{"formula": "MgZnSe2 (magnesium zinc selenide)", "sg": "Pmc2_1, No. 26", "xc": "GGA-PBEsol", "mean electron mass [m_e]": 0.14}
{"formula": "SrNbO3 (strontium niobium oxide)", "sg": "I4/mcm, No. 140", "case": "(100)-oriented surface, 8.5 Å thick film", "xc": "r²SCAN", "calculated band gap [eV]": 0.0}
{"formula": "Zr6VSb2 (zirconium vanadium antimonide)", "sg": "P31m, No. 157", "case": "In at the Sb position (In(Sb)), sublattice concentration 1/6", "xc": "HSE", "density of states within about 0.4 eV of the Fermi level [states/eV per atom]": 0.633}
{"formula": "CrPt7", "sg": "Fm-3m", "case": "Fe substituting for Cr, 1 in 4", "xc": "r2SCAN-L", "density of states within about 0.4 eV of the Fermi level [states/eV per atom]": 1.314, "spin polarisation near the Fermi level [%]": 13.28, "net spin moment of the cell [μB]": 17.47, "largest spin moment on one atom [μB]": 3.349}